According to r2SCAN+D3(BJ)-ATM, RbIF6 (space group R-3) (on the lattice of CsIF6) (remark: without LO-TO splitting) has a highest-frequency Γ mode without LO–TO splitting of 562 cm-1.

According to rSCAN, VPt2Al (space group Fm-3m) has a net magnetic moment μ of 0.63 Bohr magnetons per atom.

According to rVV10, titanium nitride bromide (space group R-3m) (-3% uniaxial strain along [11-20], other dimensions held) (remark: without LO-TO splitting) has a highest-frequency Γ mode without LO–TO splitting of 584 cm-1.

At the PBEsol level, AgSnP (space group R3m) shows an average volume per atom of 26.5 Å³ per atom.

At the PET-OMAD-S (machine-learned potential) level, Cs2AgRhCl6 (space group P-3m1) shows a K0 of 9 GPa.

According to r2SCAN, LaPt4Pd (space group F-43m) has an E_form of -0.75 eV atom⁻¹.

At the PBEsol level, RhAsTe (space group P213) shows an arithmetic mean of the Voigt and Reuss shear moduli of 80.92 GPa, a Hill Young's modulus EH of 203.0 GPa, a single-crystal elastic constant C11 of 281.5 GPa, a single-crystal elastic constant C12 of 66.07 GPa and a single-crystal elastic constant C44 of 66.75 GPa.

At the HSE06 level, hexagonal close-packed aluminum shows a N(E) within ~0.2 eV of EF of 0.365 states/eV per atom and a Fermi-surface average of vF of 16.59 10⁵ m/s.

According to r2SCAN, PdAuIn (space group Imma) has an average volume per atom of 20.8 Å³ per atom.

According to PET-OMat-S (machine-learned potential), zincblende cadmium sulfide (-0.5% biaxial strain in the (110) plane) has a strain energy Es of 0.345 meV atom⁻¹ and a mean in-plane stress σ∥ (positive = tensile) of -0.425 GPa.

According to PBEsol, RbKNaBi (space group F-43m) has an E_form of -0.37 eV atom⁻¹.

At the LDA level, Ni2GaAl (space group Fm-3m) shows a lowest zone-centre optic mode frequency (negative when imaginary) of 162.1 cm-1.

According to GAM, BaMgPd2Zn2 (space group P-3m1) (+1% biaxial strain in the (11-20) plane) has a lowest zone-centre optic mode frequency (negative when imaginary) of 33.96 cm-1.

According to HSE06, BaPdP (space group P6_3/mmc) has a calculated bandgap energy of 0.00 eV.

At the PET-OMAD-S (machine-learned potential) level, Ca2WSe5 (space group C2) shows an arithmetic mean of the Voigt and Reuss shear moduli of 7.48 GPa, a Hill Young's modulus EH of 20.30 GPa, a νH of 0.358, an aggregate compressional wave velocity VP of 2.671 km/s, a S-wave velocity of the polycrystalline material of 1.256 km/s and a ΘD (elastic) of 137.2 K.

According to WC, NiPt2Ag3Bi6 (space group R-3) (remark: doubtful: it includes the strain energy of another functional's geometry) has a mixing energy relative to PtAgBi2 and NiAgBi2 in the P-3m1 structure of 1.633 meV atom⁻¹.